Computed values

Crystal & Space group & Functional & Remark & Result \\
\hline
SmMoO4 & C2/c, no. 15 & HSE06 hybrid DFT & 4f moments left out & magnitude of the largest Mo magnetic moment within atomic spheres 0.47 μB \\
V3Ru4Zn & Pmmm, no. 47 & r2SCAN meta-GGA & - & volume per atom 13 Å³ per atom \\
Zr5Ir2Bi2 & Cmce & r2SCAN meta-GGA & - & unscreened free-carrier plasma energy ħω_p 2.31 eV; lowest unscreened intraband plasma energy over electric-field directions 1.86 eV; ħω of the lowest plasmon 16.08 eV; αs (opaque sample) 48 %; VLT (10 nm film) 26 %; spectral width of the hyperbolic regime 0.00 eV \\
Co5Ga6 & Immm, no. 71 & r2SCAN meta-GGA & - & incompressibility 153 GPa \\
MgMnPtO6 & P-31c, no. 163 & r2SCAN meta-GGA & - & total DOS at the Fermi energy calculated with SOC 0.44 per eV per atom; E_coh (SOC) 4.39 eV atom⁻¹ \\
Mg2FePd9 & P4/mmm, no. 123 & r2SCAN meta-GGA & - & normalized volume derivative of the magnetic moment, (V/M)(dM/dV) 0.43; modulus of hydrostatic compression 154 GPa \\
HgCdS2 & Pna21 & r²SCAN+rVV10 & - & Vzz(Cd) -0.35 ×10²¹ V/m²; asymmetry parameter of the electric field gradient at Cd 0.91 \\
Co2NiPt & Pmma, no. 51 & r2SCAN meta-GGA & - & Ni magnetic moment 0.81 μB; Pt magnetic moment 0.37 μB \\